First-principles data

zinc-blende GaP (F-43m, cubic), complex of an O atom occupying a P lattice site and a Cd atom occupying a Ga lattice site, charge 0, atom: Cd with 3 P at 2.50 Å and 1 O at 2.59 Å, part of the defect; PBEsol ΔSCF on r2SCAN geometries (remark: such values missed their lab check, which had only other elements; one k-point can split like atoms by about 0.3 eV); Cd 3d BE shift referenced to the cadmium-on-gallium defect with charge -1 0.72 eV
sphalerite-type CdTe, Cd vacancy, charge -2, atom: Cd with 4 Te at 2.78 to 2.88 Å, 4.5 Å from the defect; PBEsol ΔSCF on r2SCAN geometries (remark: such values missed their lab check, which had only other elements); Cd 3d core-level binding energy shift from the defect-free crystal -0.56 eV